DFT results

crystal, symmetry, case, functional, result
Ti-Pd-In compound Ti6PdIn, Pm-3, -, r2SCAN-L, "near-Fermi-level density of states (DOS, window half-width ≈ 0.4 eV) 1.295 states/eV per atom"
Hf2NiP, P21/m, -, HSE, "near-Fermi-level density of states (DOS, window half-width ≈ 0.4 eV) 0.415 states/eV per atom"
La-Pt-In compound La3Pt2In3, P-62m, "Ca_La, 1 of 9 replaced", GGA-PBEsol, "near-Fermi-level density of states (DOS, window half-width ≈ 0.4 eV) 0.638 states/eV per atom"
chromium boride (Cr2B), I4/mcm, "Cl_B, Cl doping level: 25%", PBEsol+U, "near-Fermi-level density of states (DOS, window half-width ≈ 0.4 eV) 0.866 states/eV per atom"
Ti3Ge, Pm-3n, "neutral Ti vacancy, 32-atom cell", HISS, "near-Fermi-level density of states (DOS, window half-width ≈ 0.4 eV) 0.836 states/eV per atom"
rubidium niobium fluoride (Rb2NbF6), P-3m1, "Cl_F, 1 of 18 replaced", AM05, "near-Fermi-level density of states (DOS, window half-width ≈ 0.4 eV) 0.884 states/eV per atom"
Pd-Cu-In compound PdCu2In, P4/mmm, "Pt_Cu, 1 of 16 replaced", GGA-PBEsol, "near-Fermi-level density of states (DOS, window half-width ≈ 0.4 eV) 0.355 states/eV per atom"
Ca-Mg-Ag compound CaMgAg5, I-4m2, "Au_Mg, 1 of 4 replaced", HSE, "near-Fermi-level density of states (DOS, window half-width ≈ 0.4 eV) 0.283 states/eV per atom"
Co, Fm-3m, "W substituting for Co, 1 in 27", vdW-DF-cx, "near-Fermi-level density of states (DOS, window half-width ≈ 0.4 eV) 1.246 states/eV per atom; spin polarization around the Fermi energy -58.80 %; largest local spin magnetic moment μ_spin 1.668 μB"
Sc2CuAg3, P4mm, -, r²SCAN, "near-Fermi-level density of states (DOS, window half-width ≈ 0.4 eV) 0.365 states/eV per atom"
LaNiGe3, I4mm, "Al substituting for Ge (5-fold site), 1 in 15", r2SCAN+SOC, "near-Fermi-level density of states (DOS, window half-width ≈ 0.4 eV) 0.285 states/eV per atom"
Sr2InAs2, Cc, -, r2SCAN+SOC, "near-Fermi-level density of states (DOS, window half-width ≈ 0.4 eV) 0.239 states/eV per atom"